Within MACE-MPA-0 (machine-learned potential), TlRbLa2O4 in #187 is found to have a volume per atom of 19.9 A^3/atom.